{"compound": "Ge1 Ru8 Si7", "space_group": "No. 123", "system": "neutral Si vacancy (site 5 of 5), 32-atom cell, from the pure elements", "method": "HSE06", "remark": "doubtful: it includes the strain energy of another functional's geometry", "formation enthalpy [eV]": 1.57}
{"compound": "GeO", "space_group": "Pmn21", "system": "sheet, 2 layers", "method": "HISS", "theoretical lowest direct bandgap [eV]": 3.571}
{"compound": "(101)-oriented As2 Sb1 Sn4 surface", "space_group": "No. 121", "system": "5.2 Å film", "method": "LDA", "N(E) within ~0.2 eV of EF [states/eV per atom]": 0.590}
{"compound": "Bi1 Ga1 La1 Sb1", "space_group": "No. 4", "system": "Ge on the Bi site, 1 in 8", "method": "HSE06", "remark": "doubtful: it includes the strain energy of another functional's geometry", "energy of substitution [eV]": 0.73}
{"compound": "Ga3AlSe2S2", "space_group": "P3m1", "system": "neutral Al vacancy, 32-atom cell, from the pure elements", "method": "r2SCAN+D4", "remark": "doubtful: it includes the strain energy of another functional's geometry", "formation enthalpy [eV]": 3.33}
{"compound": "Ca2 Pt3 Rh1 Sn4", "space_group": "No. 115", "system": "neutral Sn vacancy (site 1 of 3), 30-atom cell", "method": "r2SCAN+SOC", "N(E) within ~0.4 eV of EF [states/eV per atom]": 0.499}
{"compound": "(10-10)-oriented Ge1 Ni2 Y1 surface", "space_group": "No. 194", "system": "7.0 Å film", "method": "MACE-MPA-0 (machine-learned potential)", "surface energy σ [J/m2]": 1.72}
{"compound": "AlGaGe4Sb2", "space_group": "I-4", "method": "PET-OMat-S (machine-learned potential)", "average volume per atom [Å3/atom]": 27.2}